Calculated properties

Crystal & Space group & Functional & ΔH$_{f}$ [eV per atom] & measured \\
\hline
CsLa4InTe4 & R-3m & r2SCAN+rVV10 & -1.5 & - \\
IrOsMo$_{2}$N & #51 & r²SCAN & -0.3 & - \\
GaIn$_{13}$MnMgLiAs$_{16}$ & #5 & r2SCAN+rVV10 & -0.4 & - \\
AcI$_{3}$ & #11 & r2SCAN+rVV10 & -1.8 & - \\
Pt$_{2}$NiHf$_{3}$ & #63 & r²SCAN & -1.0 & - \\
Al$_{4}$Co$_{3}$ & #166 & r²SCAN & -0.4 & - \\
Al$_{6}$ZnRu$_{5}$ & #71 & r²SCAN & -0.7 & - \\
half-Heusler SnInLi & - & r²SCAN & -0.3 & - \\
TlTa4Sb11O32 & P1 & r²SCAN & -1.9 & - \\
LiB$_{4}$ & #65 & r²SCAN & -0.2 & - \\
Nd2O3 & Ia-3 & r²SCAN & -3.6 & Nd2O3 (hexagonal, P-3m1): formation enthalpy -432.4 kcal/mol (298.15 K) \\
ordered W$_{0.5}$Mo$_{1.5}$N$_{3}$ & #193 & r²SCAN & -0.6 & - \\
Ba3Lu2O6 & I4/mmm & r²SCAN & -3.3 & - \\
Cu$_{2}$Si$_{2}$O$_{5}$ & #41 & r2SCAN+U+rVV10 & -2.2 & - \\
ZrHf$_{3}$AsN$_{4}$Te & #156 & r²SCAN & -1.6 & - \\
Al$_{8}$CO$_{4}$N$_{4}$ & #143 & r²SCAN & -2.1 & - \\
Cd$_{12}$As$_{7}$Te$_{2}$ & #12 & r²SCAN & -0.2 & - \\
K5AgO2S & P4/mmm & r2SCAN+rVV10 & -1.1 & - \\
Zr$_{4}$SiCN$_{4}$ & #156 & r²SCAN & -1.5 & - \\
hexagonal GeSb2Te4 & R-3m & r2SCAN+D4 & -0.1 & formation enthalpy -79.14 kJ/mol, or -0.1172 eV/atom (layered tetradymite-like, 298 K, silver-saturated, extrapolated from 455-505 K, EMF of galvanic cells) \\
BeHf4Zr2Cl12 & P1 & r2SCAN+rVV10 & -1.9 & - \\
IrNi$_{2}$Ge$_{3}$ & #65 & r²SCAN & -0.2 & - \\
NbCsN$_{2}$ & #122 & r2SCAN+rVV10 & -1.1 & - \\
RbHf4Zr2N7 & R-3m & r²SCAN & -1.8 & - \\